compound	case	functional	remark	log10(R_W(110)/R_SiO2) for uptake at 150 °C	log10(R_W(110)/R_SiO2) for uptake at 250 °C	log10(R_W(110)/R_SiO2) for uptake at 350 °C
clean W(110) vs. amorphous SiO2 with 4.1 OH/nm²	initial uptake of HfCl4 after the inhibitor benzaldehyde (100 Pa; a layer with a one-molecule gap in each cell wherever it stays), P_prec = 10 Pa	transition-state theory on r²SCAN+rVV10 (no better than guessing on published processes)	this method missed its lab check on sticking probabilities; first steps on ideal surfaces, not a film's selectivity; one patch of a glass that a learned potential made; the slab has a lower form; this approach missed its lab check on selectivity; uptake on W(110) may be too high	0.0	0.0	0.0